Compound  Space group  Case  Method  Fraction of the mode's kinetic energy localized on the defect's Be atom  Kinetic energy fraction of the mode localized on the larger contributor of the 2 P neighbors at 2.26 Å from the defect Be  Mode KE fraction on one P at 2.26 Å from defect Be (lower of 2 values)  Angle of the mode eigenvector to a ⟨110⟩ axis at the defect's beryllium atom [°]
zincblende indium phosphide  F4̄3m  complex formed by beryllium on the indium site and tin on the indium site, charge 0, Cs symmetry, local vibrational mode: the highest of 6  DFT-r2SCAN  0.82  0.08  0.08  0